Task: estimate the r²SCAN ΔSCF on r²SCAN+rVV10 geometries result for a C atom (bonded to H and 2 C; one of 2 alike) of intact adsorbed CoCp(CO)2 on clean TiN(100) slab (coverage 0.86 per nm²) (remark: not checked against measurements; partly dissociated, with a bond stretched by over 18%).
Answer: initial-state part of the C 1s shift (relative to C bonded to H, 2 C and Co in gaseous CoCp(CO)2, after adding the adsorbate-free surface's work function) -1.63 eV